{"compound": "SnI2O6F2", "space_group": "P21", "system": "isolated sheet, 2 layers", "method": "HISS", "remark": "doubtful", "valence band maximum below the vacuum level [eV]": 8.57}
{"compound": "Zn3CdCsAs3", "space_group": "Pmm2", "system": "Vac_As[0] (next to 2 Cd and 2 Zn), 32-atom cell", "method": "HSE06", "computed maximum bandgap in the neighbourhood of the Fermi energy [eV]": 0.571, "computed energy of the lowest unoccupied state relative to the highest occupied state [eV]": 0.000}
{"compound": "ScInN2", "space_group": "Pmc21", "method": "TASK", "directional harmonic mean hole mass ⟨1/mh*⟩⁻¹ [m₀]": 1.619}
{"compound": "Hg6SSe5", "space_group": "C2", "system": "Sb substituting for Se (site 2 of 3), 1 in 15", "method": "vdW-DF2", "remark": "doubtful: it includes the strain energy of another functional's geometry", "substitution energy E_sub [eV]": 0.96}
{"compound": "PbGeSe2", "space_group": "Cm", "method": "rVV10", "mass density [g/cm^3]": 6.303, "average distance from each atom to its closest neighbor [angstrom]": 2.745, "mean Ge–neighbor distance (3 nearest neighbors) [angstrom]": 2.659, "mean Pb–neighbor distance (3 nearest neighbors) [angstrom]": 2.831}
{"compound": "ilmenite-type MnNaCl3", "system": "Fe_Mn, 1 in 6", "method": "vdW-DF", "total spin magnetic moment of the cell [μB]": 29, "largest on-site spin moment [μB]": 4.493}
{"compound": "Zr3Nb4N7", "space_group": "Cm", "system": "neutral Nb vacancy (site 1 of 4), 42-atom cell", "method": "vdW-DF3-opt2", "electronic density of states near the Fermi level (within about 0.4 eV) [states/eV per atom]": 0.338}
{"compound": "Pt16Au2Ag9", "space_group": "C2/m", "system": "far pair", "method": "LDA", "electronic density of states near the Fermi level (within about 0.4 eV) [states/eV per atom]": 0.950}
{"compound": "famatinite-type Cu3AsSe4", "system": "P_Cu (site 2 of 2), 1 in 12", "method": "LDA", "electronic density of states near the Fermi level (within about 0.4 eV) [states/eV per atom]": 0.397}
{"compound": "K2Y4Cu4Se9", "space_group": "C2/m", "system": "neutral Cu interstitial, 38-atom cell", "method": "HSE06", "computed maximum bandgap in the neighbourhood of the Fermi energy [eV]": 1.546, "computed energy of the lowest unoccupied state relative to the highest occupied state [eV]": 0.000}
{"compound": "LaMn12", "space_group": "I4/mmm", "method": "r2SCAN", "remark": "doubtful", "formation energy [eV atom⁻¹]": 0.18}
{"compound": "α-Ti(10-11)", "space_group": "P63/mmc", "system": "11.0 Å film", "method": "HSE06", "electronic density of states near the Fermi level (within about 0.2 eV) [states/eV per atom]": 0.784}